compound & symmetry & system & functional & result \\
\hline
In7Te10 & No. 155 & Fe_{In} (site 1 of 3), site fraction 1/14 & PET-OMat-S+D3(BJ) (machine-learned potential) & substitution energy E_sub 1.66 eV \\
TiSTe & No. 10 & atomically thin sheet, 4 monolayers & HSE06+D3(BJ) & theoretical VBM–CBM gap 0.00 eV \\
MnFe3Co10 & No. 6 & - & MEAM (force field) & volume 11.3 A^3/atom \\
wolframite indium niobate & - & Cu_{In}, 25% Cu-doped & r2SCAN & theoretical largest eigenvalue gap in the neighborhood of the Fermi level 2.455 eV; theoretical E_LUMO − E_HOMO 0.943 eV \\